- zinc interstitial close to the amorphous Al<sub>2</sub>O<sub>3</sub>/amorphous InGa<sub>3</sub>Zn<sub>2</sub>O<sub>8</sub> interface, 4.7 Å into the amorphous InGa3Zn2O8 from interface 2, bonded to 5 O at charge +2: TASK (remark: one site in one model; shallow levels aren't counted; includes a wider rearrangement of the stack; the defect moves or rebonds away from this site) only stable charge state within the gap of amorphous InGa<sub>3</sub>Zn<sub>2</sub>O<sub>8</sub> 2 e